{"compound": "amorphous In-Ga-Zn-O (In:Ga:Zn = 5:1:3)", "system": "In atom (neighbours O at 2.03, 2.10, 2.25 and 2.26 Å; H at 1.85 Å; nearest metal Zn at 3.10 Å; 1.85 Å from the defect) at an O vacancy holding one H (charge +1; as H on metal; the missing O was bonded to 3 In and 1 Zn; nearest metals In at 1.9 Å, In at 2.5 Å, In at 2.5 Å, Zn at 2.6 Å and In at 3.3 Å)", "method": "HSE06 on r2SCAN geometries", "remark": "such values missed their lab check, which had only other elements; a learned potential made the glass; includes a lasting rearrangement of the glass", "¹¹⁵In quadrupole coupling C_Q (eQV_zz/h) [MHz]": -289, "quadrupolar asymmetry": 0.46}
{"compound": "amorphous oxide of In and Zn in the atomic ratio 1:2", "system": "In atom (bonded to 6 O; 3.86 Å from the defect) at an O vacancy holding one H (charge -1; as H on metal; the missing O was bonded to 2 In and 2 Zn; nearest metals Zn at 1.9 Å, Zn at 2.0 Å, In at 2.2 Å, In at 2.4 Å and Zn at 3.3 Å)", "method": "DFT (r2SCAN)", "remark": "such values missed their lab check, which had only other elements; a learned potential made the glass; it may ionize in a larger cell; metals trap two of the electrons, and in HSE06 such forms are almost never as stable as charge +1; the sign means little, as η is near 1", "¹¹⁵In quadrupole coupling C_Q (eQV_zz/h) [MHz]": 92, "quadrupolar asymmetry": 0.97}
{"compound": "amorphous In-Ga-Zn oxide (In:Ga:Zn = 2:2:1)", "system": "In atom (bonded to 5 O; 3.94 Å from the defect) at interstitial H (charge -1; as a hydroxyl; nearest metals Zn at 2.5 Å, In at 2.7 Å, Zn at 2.7 Å, In at 3.0 Å and Ga at 3.1 Å)", "method": "LAK on r2SCAN geometries", "remark": "such values missed their lab check, which had only other elements; a learned potential made the glass; metals trap two of the electrons, and in HSE06 such forms are almost never as stable as charge +1; the sign means little, as η is near 1", "¹¹⁵In quadrupole coupling C_Q (eQV_zz/h) [MHz]": 208}
{"compound": "InGaZnO4 in a low-density amorphous state at 5.53 g/cm³", "system": "In atom (bonded to 5 O; 2.74 Å from the defect) at an O vacancy holding two H (charge +2; as one H on metal and a hydroxyl; the missing O was bonded to 2 In and 1 Zn; nearest metals In at 2.1 Å, In at 2.1 Å, Zn at 2.6 Å, Zn at 3.6 Å and Zn at 3.6 Å)", "method": "LAK on r2SCAN geometries", "remark": "such values missed their lab check, which had only other elements; a learned potential made the glass; the sign means little, as η is near 1", "¹¹⁵In quadrupole coupling C_Q (eQV_zz/h) [MHz]": 140}
{"compound": "amorphous In-Ga-Zn-O (In:Ga:Zn = 10:1:1)", "system": "In atom (bonded to 5 O; to 6 O without the defect; 2.71 Å from the defect) at an O vacancy (charge +2; the missing O was bonded to 4 In; nearest metals In at 2.1 Å, In at 2.3 Å, In at 2.7 Å, In at 2.9 Å and In at 3.2 Å)", "method": "DFT (r2SCAN)", "remark": "such values missed their lab check, which had only other elements; a learned potential made the glass", "¹¹⁵In quadrupole coupling C_Q (eQV_zz/h) [MHz]": -132, "quadrupolar asymmetry": 0.53}
{"compound": "amorphous oxide of In and Ga in the atomic ratio 3:1", "system": "In atom (neighbours O at 2.12, 2.14, 2.15, 2.19 and 2.56 Å; H at 1.82 Å; nearest metal In at 3.13 Å; 1.82 Å from the defect) at interstitial H (charge -1; as H on metal; nearest metals In at 1.8 Å, In at 1.9 Å, Ga at 3.1 Å, In at 3.2 Å and In at 3.4 Å)", "method": "DFT (r2SCAN)", "remark": "such values missed their lab check, which had only other elements; a learned potential made the glass; usually not the lowest form at this charge; includes a lasting rearrangement of the glass", "¹¹⁵In quadrupole coupling C_Q (eQV_zz/h) [MHz]": 225, "quadrupolar asymmetry": 0.25}
{"compound": "amorphous In-Ga-Zn-O (In:Ga:Zn = 3:1:2)", "system": "In atom (bonded to 6 O at 2.10 to 2.39 Å), defect-free, melt-quenched sample 6", "method": "r2SCAN with semicore states", "remark": "such values missed their lab check, which had only other elements; a learned potential made the glass", "¹¹⁵In quadrupole coupling C_Q (eQV_zz/h) [MHz]": 226}
{"compound": "amorphous In-Ga oxide (In:Ga = 1:1)", "system": "In atom (bonded to 5 O; to 6 O without the defect; 2.74 Å from the defect) at interstitial H (charge -1; as a hydroxyl; nearest metals Ga at 2.4 Å, In at 2.6 Å, In at 2.7 Å, Ga at 2.8 Å and Ga at 2.9 Å)", "method": "DFT (r2SCAN)", "remark": "such values missed their lab check, which had only other elements; a learned potential made the glass; the structure isn't a minimum in HSE06; metals trap two of the electrons, and in HSE06 such forms are almost never as stable as charge +1; includes a lasting rearrangement of the glass", "¹¹⁵In quadrupole coupling C_Q (eQV_zz/h) [MHz]": -300, "quadrupolar asymmetry": 0.53}